crystal, system, functional, remark, mean F-Ti ICOHP (added F bonded to 1 Ti) [eV], mean F-Ti bond order ICOBI (added F bonded to 1 Ti)
hydroxyl-terminated anatase TiO₂(001) (4.7 μ1-OH nm⁻²) after HF adsorption at 4.7 nm⁻², 1.28 nm^2 surface supercell, r²SCAN+rVV10, "a rebuilt layer, which a real surface needn't reach; from a provisional projection", -5.16, 0.71